Co1 Pb4 Y2 Zn4 (space group #25) was studied in PET-OMat-S (machine-learned potential), where its lowest zone-centre optic mode frequency (negative when imaginary) equals 30.75 1/cm.